Formula & System & Functional & Remark & Smallest-magnitude principal value of the ¹¹¹Cd hyperfine tensor [MHz] & Intermediate-magnitude principal value of the ¹¹¹Cd hyperfine tensor [MHz] & Cadmium-111 principal hyperfine constant largest in magnitude [MHz] \\
\hline
hexagonal GaN & nearest-neighbor In$_{Ga}$–Cd$_{Ga}$ pair, charge 0, spin 1/2, about Cs symmetry, nucleus: Cd with 4 N at 2.14 to 2.25 Å, part of the defect, 2.25 Å from the atom with the most spin & hybrid DFT (HSE06) & the isotropic part lacks core polarization & 348 & 482 & 501 \\